First-principles data

r2SCAN+rVV10 run on BCl3 on fluorinated MgO(111) carrying 13.1 bridge-bonded F per nm², non-dissociative adsorption, θ = 1.09 nm⁻² finished: shortest nonbonded distance from adsorbate Cl to surface Mg = 3.91 Å, largest change in B-Cl bond length on adsorption = 0.001 Å